compound; system; functional; remark; core-level N 1s binding-energy shift (relative to N bonded to 2 C and Hf in gaseous Hf(NMe2)4) [eV]
surface-fluorinated monoclinic HfO2(001) bearing 7.6 bridging fluorine atoms per square nanometer; "N atom (bonded to 2 C and Hf; one of 2 alike) of intact adsorbed Hf(NMe2)4, at a coverage of 0.95/nm²"; PBEsol ΔSCF on r2SCAN+rVV10 geometries; "not checked against measurements; one of several forms of this termination; the surface is metastable, as it has a lower form"; 0.32